With r²SCAN and HSE06, we obtain for monoclinic CuP3O9 in Cc (remark: signs depend on the cell's orientation) a piezoelectric modulus e11 of 0.15 C/m², a piezoelectric modulus e12 of -0.06 C/m², a piezoelectric modulus e13 of 0.04 C/m², a piezoelectric modulus e15 of -0.02 C/m², a piezoelectric modulus e24 of -0.08 C/m² and a piezoelectric modulus e26 of 0.05 C/m².
With r²SCAN, we obtain for Rh2CuB in Cmcm an energy of the highest-frequency phonon mode of 76 meV.